{"compound": "Ga5AlB6O18", "space_group": "P-1", "system": "gap: G0W0, wavelength: 265, thickness: 500", "method": "r2SCAN with independent particles and G0W0's gap, at 265 nm", "refractive index at 265 nm, if that lies below the direct gap": 1.81, "birefringence at 265 nm, if that lies below the direct gap": 0.092}